formula, symmetry, case, theory, remark, result
MgAl2O4 spinel, Fd-3m, Ce on Mg's site, hybrid DFT (HSE06), not checked against measurements, maximum stable charge state 2 e; q_min (lowest stable charge state) 0.00 e
cubic perovskite strontium titanium oxide, -, Pt interstitial, hybrid DFT (HSE06), a lower state may be missing; a further charge may be stable; a charge may not be stable; this method missed its lab check, maximum stable charge state 4 e
rhombohedral lanthanum aluminum oxide, "R3̄c, No. 167", W interstitial, hybrid DFT (HSE06), a lower state may be missing; the guest may have taken a host atom's site; this method missed its lab check, maximum stable charge state 6 e
tetragonal lead titanium oxide, -, Mn interstitial, DD-RSH-CAM, a lower state may be missing; a charge may not be stable; a further charge may be stable; this method missed its lab check, maximum stable charge state 7 e
rhombohedral Bi2Se3, R-3m, P on Bi's site, hybrid DFT (HSE06), a charge may not be stable; a further charge may be stable; this method missed its lab check, maximum stable charge state 2 e; q_min (lowest stable charge state) 0.00 e
ordered Mg₀.₅Zn₀.₅Se, "P4̄m2, No. 115", "Al interstitial, an ordered alloy", DD-RSH-CAM, a lower state may be missing; this method missed its lab check, maximum stable charge state 3 e; q_min (lowest stable charge state) -1 e
α-arsenic(III) selenide, -, Ar interstitial, DD-RSH-CAM, the carriers may be the host's own; a lower state may be missing; the guest may have taken a host atom's site; this method missed its lab check, maximum stable charge state 2 e
Mg3CdTe4, P-43m, "Pd on Cd's site, an ordered alloy", hybrid DFT (HSE06), -, maximum stable charge state 1 e; q_min (lowest stable charge state) -2 e
tetragonal barium titanium oxide, "P4mm, No. 99", Sr atom occupying a Ti lattice site, DD-RSH-CAM, the perfect host is probably unstable at 0 K; a further charge may be stable, maximum stable charge state 0.00 e; q_min (lowest stable charge state) -2 e
ordered Ga₀.₇₅Al₀.₂₅P, "P4̄3m, No. 215", "Sn atom occupying an Al lattice site, an ordered alloy", r2SCAN with HSE06 band edges, a further charge may be stable; this method missed its lab check, maximum stable charge state 1 e; q_min (lowest stable charge state) 0.00 e
InAl3P4, P-43m, "Ca on Al's site, an ordered alloy", hybrid DFT (HSE06), a further charge may be stable; not checked against measurements, maximum stable charge state 0.00 e; q_min (lowest stable charge state) -1 e
2H-molybdenum(IV) selenide, "P6₃/mmc, No. 194", K interstitial, hybrid DFT (HSE06), a lower state may be missing; this method missed its lab check, maximum stable charge state 1 e; q_min (lowest stable charge state) 0.00 e